When Sr2LaTaO6 [C2/m] is calculated with GGA-PBEsol, the formation energy from the elements is -3.15 eV/atom.
We ran PBEsol+D3(BJ) on MgP4O8 [P-1, triclinic] (remark: doubtful: it includes the strain energy of another functional's geometry) and found that its formation energy from the elements is -1.54 eV/atom.
We ran r²SCAN on TiMoRuPt [Pmmm, orthorhombic] and found that its formation energy from the elements is -0.43 eV/atom.
When Li2PbGeS4 [I-42m, tetragonal] is calculated with r2SCAN+rVV10+SOC, the formation energy from the elements is -0.98 eV/atom.
When cubic cesium silver antimony bromide is calculated with GGA-PBEsol, the formation energy from the elements is -1.22 eV/atom.
We ran MACE-MPA-0 (machine-learned potential) on WPtHg [P4/nmm] and found that its formation energy from the elements is -0.03 eV/atom.
We ran optB88-vdW on Cd3Zn3Se5Te [P3m1] (remark: doubtful: it includes the strain energy of another functional's geometry) and found that its formation energy from the elements is -0.58 eV/atom.
When VRh [Pm-3m, cubic] is calculated with r²SCAN, the formation energy from the elements is -0.30 eV/atom.
We ran HSE on Li2NbSbO6 [R-3, rhombohedral] and found that its formation energy from the elements is -2.16 eV/atom.
When Pd3Au3Cu3In2Sn [P-1, triclinic] is calculated with GGA-PBEsol, the formation energy from the elements is -0.25 eV/atom.
We ran GGA-PBEsol on In4AlGaAs4Sb2 [P1, triclinic] (remark: doubtful: it relaxed to a cell whose proportions differ from the given one's by over 8%) and found that its formation energy from the elements is -0.18 eV/atom.
When Mg3Zn4Se7 [R3m, rhombohedral] is calculated with GGA-PBEsol, the formation energy from the elements is -0.89 eV/atom.
We ran DFT-LDA on Ru2CuAl3 [Cmmm] (remark: doubtful: it includes the strain energy of another functional's geometry) and found that its formation energy from the elements is -0.60 eV/atom.
When ZrPtNi4 [F-43m, cubic] is calculated with GGA-PBEsol, the formation energy from the elements is -0.52 eV/atom.
When CdHg3SeTe3 [R3m, rhombohedral] is calculated with DFT-LDA, the formation energy from the elements is -0.21 eV/atom.
When ScZrTi2P2 [I4mm, tetragonal] is calculated with HSE, the formation energy from the elements is -1.28 eV/atom.